Crystal	Symmetry	Case	Functional	Remark	Result
amorphous multicomponent oxide with In, Ga and Zn cations in a mole ratio of 3:1:1	-	O atom (neighbours Zn at 1.89 Å (which has 4 O), In at 2.19 Å (6 O), In at 2.21 Å (5 O), In at 2.27 Å (5 O); 3.0 Å from the defect) at an O vacancy (charge 0; the missing O was bonded to 3 In and 1 Zn; nearest metals In at 2.0 Å, In at 2.1 Å, Zn at 2.5 Å, In at 2.7 Å and Zn at 2.9 Å), 1 eV broadening, energy scale calibrated to ZnO's measured peak	r²SCAN with a full core hole	such values missed their lab check; a learned potential made the glass; it may ionize in a larger cell	onset energy of the oxygen K-edge NEXAFS spectrum at the 0.25 Mb level 531.37 eV; O K-edge XAS centroid (528–548 eV) 537.86 eV; energy position of peak 1 of 2 in the O K-edge X-ray absorption near-edge structure 533.8 eV; O K-edge photoabsorption peak location (no. 2 of 2) 538.1 eV
InP (indium monophosphide)	-	B_P center, neutral, 2 unpaired electrons, 1e20 defects/cm³	r²SCAN + T-matrix and Boltzmann transport	this method missed its lab check; leaves out scattering by the defect's spin or reorientation; rough, as its electronic state depends on the k-points; sensitive to a small gap between the defect's levels	lattice thermal conductivity reduction at 300 K 74 %; added lattice thermal resistivity Δ(1/κ_L) at 300 K 44 m K/kW
MgO (magnesium monoxide)	-	N_O center, net spin 0 μB at charge +3 and 1 μB at charge +2	DD-r²SCAN	it has rearranged away from the named sites; a lower electronic state was found; one charge is never the lowest (negative U); such values missed their lab check	relaxation energy in charge state +3, from the equilibrium geometry of charge state +2 2.53 eV; relaxation energy in charge state +2, from the equilibrium geometry of charge state +3 4.94 eV
cubic ordered AlSb0.75As0.25	P-43m	La_Al center, an ordered alloy, with the pure elements as reservoirs	r²SCAN+rVV10 with HSE06 band edges	not converged with the cell's size; not checked against measurements	defect formation energy with E_F halfway between the VBM and CBM -0.11 eV; thermodynamically stable charge state at E_F = E_VBM + E_g/2 0.00 e